Calculated properties

LDA predicts that Np [P4/nmm] has a N(E) within ~0.2 eV of EF of 2.162 states/eV per atom.

PBEsol predicts that Ba₂RuPbS₆ [P4/mmm] has a N(E) within ~0.2 eV of EF of 0.566 states/eV per atom, a spin polarization near EF of -38.99 % and a highest spin moment of any atom of 1.725 Bohr magnetons.

PBEsol predicts that Ru₂NiAl [Fm3̄m] ((001) in-plane biaxial strain of -0.5%) has a N(E) within ~0.2 eV of EF of 1.130 states/eV per atom, an average Fermi velocity of 2.778 10⁵ m/s, a total energy per atom referenced to zero strain of 0.446 meV per atom and an average in-plane stress (tensile positive) of -1.069 GPa.

r2SCAN gives Ti4FeRh [P4/mmm] (-0.5% uniaxial strain along [110]) a N(E) within ~0.2 eV of EF of 0.749 states/eV per atom, a total energy per atom referenced to zero strain of 0.306 meV per atom and a stress along the uniaxial loading direction (positive for tension) of -0.933 GPa.

r²SCAN+rVV10 predicts that cubic Laves phase TiCr₂ has a N(E) within ~0.2 eV of EF of 0.498 states/eV per atom.

LDA gives TiSe₂ [P6₃mc] (under biaxial strain of +1.6% in the (0001) plane, other dimensions fixed) (remark: doubtful: the average over energy may be far from the value at the Fermi level itself, and can even change the other way) a N(E) within ~0.2 eV of EF of 0.356 states/eV per atom.

r2SCAN predicts that a freestanding sheet of AmOBr (under an in-plane biaxial strain of +0.75%) (remark: doubtful) has a N(E) within ~0.2 eV of EF of 0.478 states/eV per atom and a spin polarization near EF of 100 %.

vdW-DF3-opt1 gives Rb₂NbBr₂I₄ [C2/m] (+1.5% strain applied along the [100] axis) a N(E) within ~0.2 eV of EF of 1.107 states/eV per atom.

r2SCAN predicts that Cu₃AsS₄ [P4̄3m] (under biaxial strain of +2% in the (111) plane, other dimensions fixed) has a N(E) within ~0.2 eV of EF of 0.334 states/eV per atom, a total energy per atom referenced to zero strain of 7.717 meV per atom and an average in-plane stress (tensile positive) of 3.428 GPa.

r2SCAN predicts that AuRh₇ [Fm3̄m] (+2.4% strain applied along the [110] axis) has a N(E) within ~0.2 eV of EF of 1.622 states/eV per atom, a total energy per atom referenced to zero strain of 7.539 meV per atom and a stress along the uniaxial loading direction (positive for tension) of 6.809 GPa.

PBEsol gives FeRhPt [I4mm] (+1.2% shear, axes [001] and [100]) (remark: not the ground state) a N(E) within ~0.2 eV of EF of 1.325 states/eV per atom, an average Fermi velocity of 3.396 10⁵ m/s, a spin polarization near EF of 25.88 %, a highest spin moment of any atom of 2.601 Bohr magnetons, a total energy per atom referenced to zero strain of 0.827 meV per atom and a tangential stress of 1.667 GPa.

PBEsol predicts that ZnMnPd₆ [P4/mmm] has a N(E) within ~0.2 eV of EF of 1.015 states/eV per atom, a spin polarization near EF of -1.56 % and a highest spin moment of any atom of 3.704 Bohr magnetons.

r²SCAN+SOC predicts that Ba2IrO4 [I4/mmm] (on the lattice of Sr2IrO4) has a N(E) within ~0.2 eV of EF of 0.404 states/eV per atom.

PBEsol predicts that VRh [Pmma] (using the NbRh cell parameters) has a N(E) within ~0.2 eV of EF of 1.365 states/eV per atom, an average Fermi velocity of 2.955 10⁵ m/s, a spin polarization near EF of -2.37 % and a highest spin moment of any atom of 0.663 Bohr magnetons.

SOGGA predicts that B3N2As [Fmm2] (on the lattice of B3N2P) has a N(E) within ~0.2 eV of EF of 0.136 states/eV per atom.

r2SCAN predicts that Zr₃MoRu₂Si₃ [Amm2] (-1.5% strain applied along the [001] axis) (remark: doubtful: the average over energy may be far from the value at the Fermi level itself, and can even change the other way) has a N(E) within ~0.2 eV of EF of 0.335 states/eV per atom.

AM05 gives MgHf₂B₆ [P6/mmm] a N(E) within ~0.2 eV of EF of 0.163 states/eV per atom.

LDA gives SnSi4C [Imm2] (-3.6% biaxial strain in the (001) plane) a N(E) within ~0.2 eV of EF of 0.219 states/eV per atom and an average in-plane stress (tensile positive) of -7.218 GPa.

OFR2 predicts that Mg4In4Sn [Cm] has a N(E) within ~0.2 eV of EF of 0.414 states/eV per atom.

r2SCAN gives TiMoN [I4₁md] ([110] axis strained by +2%, remaining dimensions unchanged) a N(E) within ~0.2 eV of EF of 0.748 states/eV per atom, a total energy per atom referenced to zero strain of 5.989 meV per atom and a stress along the uniaxial loading direction (positive for tension) of 7.976 GPa.

r2SCAN predicts that LaZn5 [F-43m] has a N(E) within ~0.2 eV of EF of 0.398 states/eV per atom.

r²SCAN+D3(BJ) predicts that Ca₂In [Cmcm] (P = 1.5 GPa) (remark: doubtful) has a N(E) within ~0.2 eV of EF of 0.652 states/eV per atom.

PBEsol predicts that CaInSn [P6₃/mmc] (P = 2 GPa) has a N(E) within ~0.2 eV of EF of 0.335 states/eV per atom.

LDA gives GeTeS₄ [P2/m] (using the SnTeS₄ cell parameters) a N(E) within ~0.2 eV of EF of 0.109 states/eV per atom.